DFT results

Co2MnAl (Fm-3m), double counting: fixed, bands: r2scan, kelvin: 600
functional: r2SCAN+DMFT at 600 K with a fixed double counting
resistivity change with the assumed scattering rate scaled by 0.1: 12 %
S²σ (paramagnetic, DMFT, T = 600 K): 0.3 μW/(cm K²)
electronic thermal conductivity κe in the paramagnetic state at 600 K from DMFT: 7.6 W/mK

InGeSe (R-3m), carriers: both
functional: hybrid DFT (HSE06)
minimum vertical separation between the two highest valence bands near the VBM (HSE06): 0.32 eV
e–h direction contrast at the HSE06 level: 9.5
HSE06 mean effective mass m* of the heavier charge carrier: 0.22 m_e

Zn4GeO6 (I-42d), temperature: 300, bands: hse06, carriers: electrons, doping: 19
functional: strained cells' levels (r2SCAN, without spin-orbit coupling)
conduction-band deformation potential: 3.5 eV

Sc4Nb5C4N5 (P-3m1)
functional: DFT (r2SCAN)
enthalpy of formation: -1.41 eV/atom

Be2Al2CSe3 (P-4m2)
functional: DFT (r2SCAN)
enthalpy of formation: -0.71 eV/atom

2H-CrS2 (P63/mmc)
functional: HSE06+D3
enthalpy of formation: -0.56 eV/atom

La2(SO4)(SeO3)2 (C2/c)
functional: DFT (r2SCAN)
ρ_calc: 4.85 g cm⁻³
E_hull (compound itself excluded from the hull): -17 meV per atom
cohesive energy (E_coh): 5.12 eV/atom

Hf6NbN7 (R-3)
functional: DFT (r2SCAN)
enthalpy of formation: -1.79 eV/atom

Cu2CdZnTe4 (Pmn21)
functional: DFT (r2SCAN)
transport spin polarization (negative if minority spins dominate): 0.00 %
lowest plasma frequency ωp along any direction: 2.69 eV
largest plasma energy ħω_p along any direction: 3.24 eV
ρ0λ: 22.6 10⁻¹⁶ Ω m²
resistivity–mean free path product along the most favorable axis: 20.6 10⁻¹⁶ Ω m²
ρλ along the worst axis: 27.5 10⁻¹⁶ Ω m²

K2MgSn (P63/mmc)
functional: HSE06+D3
calculated energy gap: 0.34 eV

Cu2AlO2 (P-3m1)
functional: DFT (r2SCAN)
ρ_calc: 5.97 g cm⁻³
E_hull (compound itself excluded from the hull): 110 meV per atom
cohesive energy (E_coh): 5.13 eV/atom
DOS at the Fermi level: 0.29 per eV per atom

Bi4As4O11S (P-1)
functional: r2SCAN+D4
enthalpy of formation: -1.26 eV/atom

ZnAl4P4S (P3m1)
functional: DFT (r2SCAN)
enthalpy of formation: -0.78 eV/atom

AgTe2 (P-3m1)
functional: r2SCAN+D4
transport spin polarization (negative if minority spins dominate): 0.00 %
rms group velocity of electrons at the Fermi energy: 10.15 10⁵ m/s
plasma frequency for light polarized along a: 6.47 eV
plasma frequency along the b axis: 6.47 eV
plasma frequency for light polarized along c: 7.77 eV
lowest plasma frequency ωp along any direction: 6.47 eV

ScAlCO (P-3m1)
functional: hybrid DFT (HSE06)
HSE06 minimum same-k energy spacing from the lowest conduction band to the next near the conduction band minimum (up to 5 eV): 1.08 eV
limited electron density-of-states effective mass (HSE06): 1.72 m_e

BeCr2O4 (Pnma), temperature: 600
functional: Boltzmann equation in PET-OMat, on a structure that the potential relaxed and DFT didn't
relative coherence contribution to the lattice thermal conductivity at 600 K (BTE, machine-learned potential): 3.22 %
MLIP-BTE ratio of four-phonon to total scattering for heat-conducting modes at T = 600 K: 3.9 %
phonon mean free path at 50% cumulative lattice thermal conductivity at 600 K (BTE, machine-learning potential): 41.8 nm
600 K lattice thermal conductivity (LTC) along a from the Peierls–Boltzmann equation using a machine-learned potential: 15.64 W/mK
lattice thermal conductivity along the b axis at 600 K from the Boltzmann transport equation with a machine-learning potential: 19.76 W/mK
lattice contribution to the c-axis thermal conductivity at 600 K from Boltzmann transport theory with a machine learning potential (MLP): 18.90 W/mK